| Formula | Case | Method | Remark | Thermochemical threshold energy at 0 K [eV] |
|---|---|---|---|---|
| gas-phase dissociative electron attachment e⁻ + SnCl4(NMe3) → SnCl4⁻ + NMe3 | - | B2GP-PLYP-D3(BJ)//ωB97X-D3(BJ) | not checked against measurements | -1.58 |
| electron-induced dipolar dissociation of gaseous AlBrI into I⁻ and AlBr⁺ | - | PBE0-D3(BJ)//ωB97X-D3(BJ) | not checked against measurements | 7.76 |
| gas-phase ion-pair formation e⁻ + SnH2(NMe2) → SnH2⁺ (as loosely held pieces) + NMe2⁻ + e⁻ | - | B2GP-PLYP-D3(BJ)//ωB97X-D3(BJ) | not checked against measurements | 8.79 |
| gas-phase dissociative ionization e⁻ + Hf(NMe2)3(OMe) → Hf(NMe2)2(OMe)⁺ + NMe2 + 2 e⁻ | - | PBE0-D3(BJ)//ωB97X-D3(BJ) | not checked against measurements | 9.37 |
| the gas-phase dissociative ionization e⁻ + SF5 → SF4 + F⁺ + 2 e⁻ | - | PBE0-D3(BJ)//ωB97X-D3(BJ) | not checked against measurements | 19.20 |
| gas-phase ion-pair formation e⁻ + SiMeBr2 → SiMeBr⁺ + Br⁻ + e⁻ | - | ωB97M-V//ωB97X-D3(BJ) | not checked against measurements | 7.72 |
| gas-phase dissociative ionization e⁻ + VCp → V⁺ + Cp + 2 e⁻ | - | B2GP-PLYP-D3(BJ)//ωB97X-D3(BJ) | not checked against measurements | 10.18 |
| electron-induced dipolar dissociation of gaseous BI2 into I⁻ and BI⁺ | - | PBE0-D3(BJ)//ωB97X-D3(BJ) | not checked against measurements | 8.55 |
| AsH⁻ formation through loss of neutral OH in DEA to gaseous AsH(OH) | - | B2GP-PLYP-D3(BJ)//ωB97X-D3(BJ) | not checked against measurements | 2.27 |
| the gas-phase dissociative ionization e⁻ + RuH2F2 → RuHF2⁺ + H + 2 e⁻ | - | B2GP-PLYP-D3(BJ)//ωB97X-D3(BJ) | not checked against measurements | 12.92 |
| the gas-phase dissociative ionization e⁻ + CCl3O → COCl2 + Cl⁺ + 2 e⁻ | parent molecule: trichloromethoxy radical | ωB97M-V//ωB97X-D3(BJ) | not checked against measurements | 12.35 |
| e + TiCl3Br → Cl + TiCl2Br+ + 2e (dissociative ionization, gas phase) | - | PBE0-D3(BJ)//ωB97X-D3(BJ) | not checked against measurements | 12.67 |
| gas-phase dissociative ionization e⁻ + CoCp(CO)2 → CoCp(CO)⁺ + CO + 2 e⁻ | - | B2GP-PLYP-D3(BJ)//ωB97X-D3(BJ) | not checked against measurements; the double hybrid and the other functionals disagree; a ground state's spin is unsure | 10.32 |
| gas-phase electron-impact dissociative ionization TiH2Cl + e⁻ → Cl⁺ + TiH2 + 2e⁻ | - | ωB97M-V//ωB97X-D3(BJ) | not checked against measurements | 17.64 |
| gas-phase ion-pair formation e⁻ + SiH3(Me-amd) → SiH2(Me-amd)⁺ + H⁻ + e⁻ | Me-amd: N,N'-dimethylacetamidinato | r2SCAN-D4//ωB97X-D3(BJ) | not checked against measurements | 7.52 |
| gas-phase ion-pair formation e⁻ + Mg(iPr-amd) → Mg⁺ + iPr-amd⁻ + e⁻ | iPr-amd: N,N'-diisopropylacetamidinato | PBE0-D3(BJ)//ωB97X-D3(BJ) | not checked against measurements | 8.31 |
| electron-impact ion-pair formation from gas-phase RuCl(CO) producing RuCl⁻ and CO⁺ | - | PBE0-D3(BJ)//ωB97X-D3(BJ) | not checked against measurements; a ground state's spin is unsure | 14.67 |
| electron-induced dipolar dissociation of gaseous MoO2(NH2)2 into O⁻ and MoO(NH2)2⁺ | - | r2SCAN-D4//ωB97X-D3(BJ) | not checked against measurements | 12.34 |
| dissociative attachment process e + BCl2Br → Cl⁻ + BClBr in the gas phase | - | B2GP-PLYP-D3(BJ)//ωB97X-D3(BJ) | not checked against measurements | 1.47 |
| gas-phase dissociative electron attachment e⁻ + CuMe2 → CuMe⁻ + CH3 | - | ωB97M-V//ωB97X-D3(BJ) | not checked against measurements; the double hybrid and the other functionals disagree | 0.89 |
| the gas-phase dissociative ionization e⁻ + AlH(iBu) → AlH⁺ + iBu + 2 e⁻ | - | PBE0-D3(BJ)//ωB97X-D3(BJ) | not checked against measurements | 10.02 |
| the gas-phase ion-pair formation e⁻ + Co(O2CH) → Co⁺ + O2CH⁻ + e⁻ | - | ωB97M-V//ωB97X-D3(BJ) | not checked against measurements; the double hybrid and the other functionals disagree | 7.95 |
| gas-phase negative ion formation via e⁻ + Si(O)H(OH) → SiO(OH)⁻ + H | - | B2GP-PLYP-D3(BJ)//ωB97X-D3(BJ) | not checked against measurements | 1.19 |
| gas-phase electron-impact dissociative ionization HfCl2(NH2) + e⁻ → Cl⁺ + HfCl(NH2) + 2e⁻ | - | PBE0-D3(BJ)//ωB97X-D3(BJ) | not checked against measurements; the spin-orbit correction may lower a closed shell slightly too much | 18.27 |